DFT results

Compound & Case & Method & Remark & ¹¹⁵In C_Q [MHz] \\
\hline
InGaZnO4 in the amorphous phase & In atom (bonded to 5 O; 1.90 Å from the defect) at an O vacancy (charge +2; the missing O was bonded to 2 In and 1 Zn; nearest metals In at 1.9 Å, In at 2.3 Å, Zn at 2.4 Å, Ga at 3.4 Å and Ga at 3.5 Å) & LAK on r2SCAN geometries & such values missed their lab check, which had only other elements; a learned potential made the glass; includes a lasting rearrangement of the glass & -365 \\